Computed values

Task: estimate the DFT (PBEsol) result for Ga2CoRh3 in No. 164.
Answer: bulk modulus 223 GPa

Task: estimate the SevenNet-0 (machine-learned potential) result for ZnPd3Mg2 in No. 123 (remark: doubtful: it relaxed to a cell whose proportions differ from the given one's by over 8%).
Answer: volume 15.6 Å³/atom

Task: estimate the DFT (PBEsol) result for AlInLa in No. 194.
Answer: calculated band gap 0.00 eV

Task: estimate the PET-OMAD-S (machine-learned potential) result for TaW2Si6 in No. 69.
Answer: formation energy -0.46 eV/atom

Q: What does r2SCAN+rVV10 give for Ni2Zr2Y in No. 139?
A: The formation energy is -0.24 eV/atom.

Task: estimate the PBEsol+SOC result for SrFeF6 in R-3.
Answer: calculated band gap 0.00 eV

Q: What does r2SCAN meta-GGA give for Sr2Sb2O2S3 in No. 12 ((001) in-plane biaxial strain of +2.4%) (remark: without LO-TO splitting)?
A: The highest zone-center phonon is 642 cm-1.

Q: What does r2SCAN meta-GGA give for AgAu2TeSe3I in Cm (+3% uniaxial strain along [001], other dimensions held)?
A: The mean distance to the nearest neighbour is 2.563 Å, the shortest distance from Au to its first shell of neighbours is 2.466 Å and the longest distance from Au to its first shell of neighbours is 3.415 Å.